Compound	Space group	Method	Result
MoSi2-type Ti2Zn	I4/mmm	r²SCAN	density ρ 5.55 g/cc; ΔE vs. competing phases -5 meV per atom; cohesive energy per atom 3.79 eV/atom; density of states at the Fermi level 0.90 per eV per atom
LiBeBO₃	#2	r2SCAN+rVV10, averaged at 300 K	average effective mass of holes 5.32 m_0